Calculations on Be on Al's site next to Zn on Al's site in wurtzite AlN (P63mc) (charge +1, spin 3/2, about Cs symmetry) with PBEsol on HSE06 geometries (remark: a lower, rearranged state exists; a state with opposed spins is lower; the ground state is unsure; not a gapped ground state in this method) yield a net spin on all the Al atoms of 0.08 electrons, a net spin on all the Be atoms of 0.02 electrons, a net spin on all the N atoms of 2.78 electrons and a net spin on all the Zn atoms of 0.12 electrons.

With HSE, we obtain for C on Al's site next to Si on Al's site in α-Al2O3 (R-3c) (charge -1, spin 1/2, about C1 symmetry) a net spin on all the Al atoms of 0.02 electrons, a net spin on all the C atoms of 0.71 electrons, a net spin on all the O atoms of 0.26 electrons and a net spin on all the Si atoms of 0.01 electrons.